We ran r2SCAN+rVV10 on Hg2CrO4 (space group C2/c) and found that its directional harmonic mean hole mass ⟨1/mh*⟩⁻¹ is 0.597 mₑ. We ran PBEsol on Sn3PtS7Se (space group R3m) (under uniaxial strain of +1% in the [0001] direction, other dimensions fixed) and found that its directional harmonic mean hole mass ⟨1/mh*⟩⁻¹ is 0.906 mₑ, its strain energy per atom is 0.736 meV atom⁻¹ and its applied uniaxial stress (σ > 0 for tension) is 1.019 GPa. We ran PBE on hafnium zirconate (space group P21/m) ([100], [010] shear strain component = +4.5%) (remark: doubtful) and found that its directional harmonic mean hole mass ⟨1/mh*⟩⁻¹ is 1.633 mₑ. We ran MS2 on H12CuSnN2O6 (space group P-1) and found that its directional harmonic mean hole mass ⟨1/mh*⟩⁻¹ is 2.671 mₑ and its largest local spin magnetic moment μ_spin is 0.688 Bohr magnetons. We ran r2SCAN on WMo3Se5Te3 (space group P3m1) (remark: doubtful: the gap is so narrow that the bands may be inverted) and found that its directional harmonic mean hole mass ⟨1/mh*⟩⁻¹ is 1.221 mₑ. We ran PBEsol on caesium silver antimony chloride double perovskite (space group Fm-3m) ([110], [001] shear strain component = +5.4%) (remark: doubtful) and found that its directional harmonic mean hole mass ⟨1/mh*⟩⁻¹ is 0.366 mₑ. When Na3Li2F5 (space group R-3m) (under uniaxial strain of +4.5% in the [0001] direction, other dimensions fixed) is calculated with PBEsol (remark: doubtful), the directional harmonic mean hole mass ⟨1/mh*⟩⁻¹ is 2.646 mₑ. When Sc2In2AlN5 (space group Imm2) ([100], [010] shear strain component = +2.25%) is calculated with PBE, the directional harmonic mean hole mass ⟨1/mh*⟩⁻¹ is 0.477 mₑ, the strain energy per atom is 2.657 meV atom⁻¹ and the σ_shear is 3.257 GPa. When Sc2AlN3 (space group C2/m) (-3% uniaxial strain parallel to [100]) is calculated with PBE, the directional harmonic mean hole mass ⟨1/mh*⟩⁻¹ is 0.416 mₑ. We ran SCAN on Pb2BiVO6 (space group Amm2) and found that its directional harmonic mean hole mass ⟨1/mh*⟩⁻¹ is 0.787 mₑ. When InGa3P4 (space group R3m) (+1.6% equibiaxial strain in (11-20)) is calculated with PBEsol, the directional harmonic mean hole mass ⟨1/mh*⟩⁻¹ is 0.208 mₑ, the strain energy per atom is 5.441 meV atom⁻¹ and the average in-plane stress (σxx + σyy)/2 (tensile > 0) is 2.602 GPa. When LaBiAl2O6 (space group I-42m) is calculated with LDA (remark: doubtful), the directional harmonic mean hole mass ⟨1/mh*⟩⁻¹ is 1.448 mₑ. We ran LDA on Pb2TiSnO6 (space group Pmm2) and found that its directional harmonic mean hole mass ⟨1/mh*⟩⁻¹ is 0.546 mₑ. We ran r2SCAN on Ga2Al2PAs3 (space group Cm) (+1% uniaxial strain parallel to [100]) and found that its directional harmonic mean hole mass ⟨1/mh*⟩⁻¹ is 0.218 mₑ, its strain energy per atom is 0.920 meV atom⁻¹ and its applied uniaxial stress (σ > 0 for tension) is 1.406 GPa. We ran PBE on AgAu3S2 (space group C2/m) (remark: doubtful: the gap is so narrow that the bands may be inverted) and found that its directional harmonic mean hole mass ⟨1/mh*⟩⁻¹ is 1.683 mₑ. We ran r2SCAN on Cd2Al3GaS8 (space group C2) (remark: doubtful) and found that its directional harmonic mean hole mass ⟨1/mh*⟩⁻¹ is 1.207 mₑ. When TiOF2 (space group P4/mmm) (at 6 GPa) is calculated with PBE (remark: doubtful), the directional harmonic mean hole mass ⟨1/mh*⟩⁻¹ is 0.733 mₑ. When MgCd2ZnO4 (space group P3m1) is calculated with r2SCAN+D4, the directional harmonic mean hole mass ⟨1/mh*⟩⁻¹ is 0.528 mₑ. We ran LDA on PbSnO2 (space group Pma2) (-1% equibiaxial strain in (001)) and found that its directional harmonic mean hole mass ⟨1/mh*⟩⁻¹ is 1.202 mₑ, its strain energy per atom is 1.368 meV atom⁻¹ and its average in-plane stress (σxx + σyy)/2 (tensile > 0) is -1.320 GPa. When cubic gallium monoarsenide (-2.4% equibiaxial strain in (001)) is calculated with PBE (remark: doubtful: the gap is so narrow that the bands may be inverted), the directional harmonic mean hole mass ⟨1/mh*⟩⁻¹ is 0.047 mₑ. As measured, unstrained GaAs (F-43m) has a hole mass of 0.5 m_e (298 K). We ran PBE on GeTiO3 (space group Amm2) and found that its directional harmonic mean hole mass ⟨1/mh*⟩⁻¹ is 0.763 mₑ. We ran rev-vdW-DF2 on In2GaAl3P2N4 (space group P1) (+1.2% biaxial strain in the (001) plane) (remark: doubtful) and found that its directional harmonic mean hole mass ⟨1/mh*⟩⁻¹ is 0.377 mₑ. When hafnium(IV) silicate (space group P2/c) (under 8 GPa) is calculated with SCAN (remark: doubtful), the directional harmonic mean hole mass ⟨1/mh*⟩⁻¹ is 1.911 mₑ. When Al4P2AsSb (space group Pmm2) is calculated with r2SCAN, the directional harmonic mean hole mass ⟨1/mh*⟩⁻¹ is 0.367 mₑ. When Ba2SrTi3O9 (space group Amm2) is calculated with PBEsol+U (remark: doubtful), the directional harmonic mean hole mass ⟨1/mh*⟩⁻¹ is 1.151 mₑ. When tetragonal strontium magnesium tungstate is calculated with revPBE+SOC (remark: doubtful), the directional harmonic mean hole mass ⟨1/mh*⟩⁻¹ is 2.035 mₑ. We ran PBEsol on CdMg3SeTe3 (space group Pmm2) and found that its directional harmonic mean hole mass ⟨1/mh*⟩⁻¹ is 0.357 mₑ, its modulus of rigidity (Hill average) is 12.67 GPa, its VRH-averaged elastic modulus E is 34.38 GPa, its ν (Hill average) is 0.356 and its polycrystalline longitudinal sound velocity is 3.668 km s⁻¹. We ran LAK on scandium orthoaluminate (space group R3c) and found that its directional harmonic mean hole mass ⟨1/mh*⟩⁻¹ is 1.157 mₑ. We ran LDA on zirconium(IV) silicate (space group F-43m) (remark: doubtful) and found that its directional harmonic mean hole mass ⟨1/mh*⟩⁻¹ is 1.840 mₑ. When BaAl2ZrO6 (space group P21/m) (on the lattice of BaAl2TiO6) is calculated with PBE, the directional harmonic mean hole mass ⟨1/mh*⟩⁻¹ is 1.431 mₑ. When Ga4Te2SeS (space group P3m1) is calculated with PBE+D3(BJ), the directional harmonic mean hole mass ⟨1/mh*⟩⁻¹ is 0.262 mₑ. We ran PBEsol on MgZnSi2N4 (space group Pc) (under 20 GPa) and found that its directional harmonic mean hole mass ⟨1/mh*⟩⁻¹ is 1.095 mₑ.